Calculated properties

ordered Ga0.2Al0.8N [No. 160] / PET-OMat-S (machine-learned potential) / Voigt–Reuss–Hill shear modulus 120.6 GPa / modulus of elasticity (Hill average) 297.6 GPa / C11 380.8 GPa / C12 105.4 GPa / C13 72.31 GPa / C33 414.3 GPa